Al_B^0 in AlBSb2 (R3m) (28 atoms per supercell) was studied in r2SCAN meta-GGA, where its mean outward shift of the defect site's first shell of neighbours equals 0.270 Å and its largest shift of a host atom equals 0.296 Å.